According to revPBE+U, AgCrTe2 (space group R3m, #160) (biaxially strained by +3% in the (0001) plane, cell otherwise fixed) has a net spin moment of 0.75 Bohr magnetons per atom.